DFT results

| Crystal | Space group | System | Theory | Remark | Result |
|---|---|---|---|---|---|
| monoclinic Ga4TeSe2S | Cm, monoclinic | - | r2SCAN+D3(BJ) | - | electron effective mass 0.20 m0 |
| tetragonal Li4K4SeSTe2 | I4mm, tetragonal | - | DFT (PBEsol) | - | relative permittivity εr (electronic contribution, averaged over directions) 4.295; directionally averaged long-wavelength refractive index 2.073; birefringence (ne − no) -0.061 |
| cubic Au3Zn | Pm-3m, cubic | - | hybrid DFT (HSE06) | - | theoretical bandgap 0.00 eV |
| tetragonal Al3CoMn2 | P4/mmm, tetragonal | - | WC | - | density of states within about 0.2 eV of the Fermi energy 0.447 states/eV per atom; spin polarisation near the Fermi level -24.24 %; maximum site-projected spin moment 2.324 Bohr magnetons |
| cubic Sc4CaSrO8 | F-43m, cubic | +1.5% biaxial strain in the (110) plane | hybrid DFT (HSE06) | - | theoretical bandgap 5.38 eV |
| monoclinic Al3Ga2As5 | C2, monoclinic | - | hybrid DFT (HSE06) | - | theoretical min. direct gap 2.280 eV |
| Y2Sb | P4/nmm | - | optB88-vdW | - | volume 28.1 Å3/atom |
| LaLuY2O6 | Pm | +1% uniaxial strain along [100], other dimensions held | r2SCAN+rVV10+SOC | - | strain energy Es 0.753 meV/atom; applied uniaxial stress (σ > 0 for tension) 1.722 GPa |
| tetragonal AlWNbTi | I4/mmm, tetragonal | - | DFT (PBEsol) | - | volume 16.2 Å3/atom |
| orthorhombic Zn2SrO3 | Immm, orthorhombic | - | rigid-ion Morse (force field) | - | volume 12.1 Å3/atom |
| Ga2Al3N5 | R3m | - | DFT (r2SCAN) | without LO-TO splitting | ω_max(Γ) 841 cm^-1 |
| hexagonal ZnKSb | P-6m2, hexagonal | - | GW (G₀W₀@HSE06) | - | theoretical min. direct gap 1.544 eV |